DFT results

Within GFN1-xTB (tight binding), neutral antisite Se on the S sublattice in TiMoS2Se2 (P-6m2) (24-atom cell) is found to have an electronic density of states near the Fermi level (within about 0.4 eV) of 0.670 states/eV per atom.
The (001) surface of TiO2(B) (C2/m) (12.5 Å film) was studied in LAK, where its conduction band minimum below the vacuum level equals 4.16 eV. In experiments on TiO2 (phase not stated), the electron affinity is 4 eV.
AlGaAs2 (Cm) was studied in DFT (LDA), where its smallest interatomic separation equals 2.434 angstrom.
Within PBE+D3(BJ), a 2D slab of bismuth(III) sulfide (Bi2S3) is found to have a hole effective mass (harmonic mean over directions) of 0.853 m_e.
Within DFT-PBE, Zn substituting for Al in InGa2AlO6 (R3) (1 in 4) is found to have a total spin magnetic moment of the cell of 0.998 μB and a maximum local spin moment of 0.087 μB.
Within B3LYP, AlBN2 (Pmn21) is found to have a calculated band gap of 6.11 eV.
N replacing O (site 4 of 4) in CdZn3O4 (R3m) (6.25% N) was studied in DFT-PBE, where its lattice parameter a equals 3.327 angstrom, its unit-cell edge length c equals 33.35 angstrom, its average distance from the dopant site to its 4 nearest neighbors equals 2.021 angstrom and its per-atom volume change ΔV/V0 equals -0.405 %.
WRuN (P4/nmm) was studied in PET-OMAD-S (machine-learned potential), where its bulk modulus equals 326 GPa.
Within PET-OMat-S (machine-learned potential), Pb substituting for Al in In2AlGaO6 (R3) (1 in 4) is found to have a substitution energy E_sub of 6.39 eV.
Within DFT-PBE, the (10-10) facet of hafnium nitride (HfN) (P63/mmc) (8.2 Å film) is found to have a specific surface energy of 2.01 J/m^2.
Within DFT (r2SCAN), In2PAs(11-20) surface (R-3m) (3.9 Å film) is found to have a calculated band gap of 0.00 eV.
Ge replacing Si in LuRu2Si2 (I4/mmm) (1 in 10) was studied in optB88-vdW, where its electronic density of states near the Fermi level (within about 0.4 eV) equals 0.483 states/eV per atom.
Within DFT-PBE, neutral antisite Se on the In sublattice (next to 4 Se and 2 Te) in In2TeSe (P4/mmm) (32-atom cell, from the pure elements) is found to have a formation enthalpy of 0.89 eV.
Within DFT (r2SCAN), Heusler LuAu2In is found to have an electronic density of states near the Fermi level (within about 0.4 eV) of 0.357 states/eV per atom.
Ag2In5 (C2/m) was studied in DFT (r2SCAN) (remark: doubtful: it includes the strain energy of another functional's geometry), where its formation energy per atom equals 0.05 eV/atom.
Within PBEsol+D3(BJ), CaMg2Bi2(0001) surface (P-3m1) (22.8 Å film) (remark: doubtful: it includes the strain energy of another functional's geometry) is found to have a specific surface energy of 0.82 J/m^2.
Fe2Co (Fmmm) was studied in DFT-PBEsol, where its average volume per atom equals 10.9 Å^3/atom.
Within DFT (LDA), Mg4ZnO5 (R-3m) (remark: doubtful: it includes the strain energy of another functional's geometry) is found to have a formation energy per atom of -2.77 eV/atom.
Cd3SSeTe(010) surface (Imm2) (11.1 Å film) was studied in HSE06@PBE, where its ionization potential (IP) equals 5.89 eV.
GaAl(010) surface (Cm) (4.5 Å film) was studied in MACE-MPA-0 (machine-learned potential), where its specific surface energy equals 0.71 J/m^2.
Within DFT-PBE, Zr replacing Ta in K2TaNbO6 (Pm) (1 in 4) (remark: doubtful) is found to have a total spin magnetic moment of the cell of 0.017 μB and a maximum local spin moment of 0.002 μB.
α-germanium(111) surface (13.3 Å film, hydrogen-capped) was studied in HSE03, where its calculated smallest direct gap equals 0.746 eV.
Within r2SCAN+SOC, D019 ZrNi3 (P63/mmc) is found to have an electronic density of states near the Fermi level (within about 0.4 eV) of 0.335 states/eV per atom.
Within DFT (r2SCAN), Mg6SbAs3 (R-3m) is found to have a calculated density of 3.319 g/cm^3, a ⟨dNN⟩ of 2.679 angstrom, a lattice parameter a of 9.013 angstrom, a unit-cell edge length c of 10.50 angstrom, an average distance d_avg from As to the 6 nearest atoms of 2.679 angstrom and an average distance d_avg from Sb to the 6 nearest atoms of 2.841 angstrom.
Within revPBE+D3(BJ), C replacing N in wurtzite indium nitride (P63mc) (25% C) (remark: doubtful) is found to have a total spin magnetic moment of the cell of 0.324 μB and a maximum local spin moment of 0.266 μB.
Within DFT-PBEsol, L12 HfIr3(111) surface (6.8 Å film) is found to have an electronic density of states near the Fermi level (within about 0.2 eV) of 1.121 states/eV per atom.
Within rVV10, a 2D slab of InGaSSe (P63mc) (4 layers) (remark: doubtful) is found to have an ionization potential (IP) of 5.80 eV.
rocksalt zirconium nitride(110) surface (16.3 Å film) was studied in PET-OMat-S (machine-learned potential), where its specific surface energy equals 2.26 J/m^2.
The (11-20) surface of ScCdInO4 (R3m) (5.1 Å film) was studied in DFT (LDA), where its calculated band gap equals 1.43 eV.
Within PET-OMat-S (machine-learned potential), a neutral N-site vacancy in Zr2AlN MAX phase (32-atom cell, from the pure elements) is found to have a formation enthalpy of 4.17 eV.
Within DFT (r2SCAN), Li4Cu3AgS4 (I-42m) is found to have a formation energy per atom of -0.82 eV/atom.
H2Zn4AsPO10 (P1) was studied in DFT-PBEsol, where its mixing energy relative to HZn2PO5 and HZn2AsO5 in the P-1 structure equals 1.837 meV per atom.